Computed values

With DFT-LDA, we obtain for AgBiO2 (C2/m) an energy relative to the P4mm structure of -149.9 meV/atom.
With GGA-PBEsol, we obtain for cubic dititanium carbide (-0.5% equibiaxial strain in (001)) a density of 4.601 g/cm³, a mean distance to the nearest neighbour of 2.084 Å, a shortest distance from Ti to its first shell of neighbours of 2.084 Å, a longest distance from Ti to its first shell of neighbours of 2.091 Å and a strain normal to the (001) plane of 0.542 %.
With MACE-MPA-0 (machine-learned potential), we obtain for a nanosheet of Al3TeSeS a formation energy of -0.7 eV per atom.
Calculations on TiSi3O8 (P-3m1) (P3m1 order with 20% unlike pairs) with GGA-PBEsol yield a density of 1.940 g/cm³, a mean distance to the nearest neighbour of 1.647 Å, a lattice constant a of 5.325 Å and a lattice constant c of 18.13 Å.
Calculations on CuBiSe2 (R3m) with SevenNet-0 (machine-learned potential) yield a volume of 28 Å³ per atom.
Calculations on ordered Zr0.5Hf0.5N (P4/mmm) with MACE-MPA-0 (machine-learned potential) yield an elastic constant C44 of 99.60 GPa, a Poisson's ratio (Hill average) of 0.298, a longitudinal speed of sound in a polycrystal of 6.463 km/s, a transverse speed of sound in a polycrystal of 3.466 km/s and an elastic Debye temperature of 504.2 K.
Calculations on GaSb (P4/mmm) with r²SCAN yield a density of states within about 0.2 eV of the Fermi level of 0.514 states/eV per atom.
Calculations on Tl2LiFeF6 (P-3m1) with SevenNet-0 (machine-learned potential) yield a volume of 16 Å³ per atom.
With rigid-ion Morse (force field), we obtain for ordered Sn0.25Si0.75O2 (C2) a bulk modulus of 10 GPa.
With DFT-LDA, we obtain for ordered Ga0.75Al0.25N (P3m1) a theoretical band gap of 2.1 eV. As measured, Ga0.75Al0.25N (alloy, amorphous) has an optical gap of 4.1 eV (film, from transmission cutoff near 300 nm, UV-visible transmission).
With rev-vdW-DF2, we obtain for Bi2IrCoO6 (P4mm) a theoretical band gap of 0.0 eV.
Calculations on ScBAlN3 (P3m1) with GGA-PBEsol (remark: doubtful) yield a mean electron effective mass of 2.37 electron masses.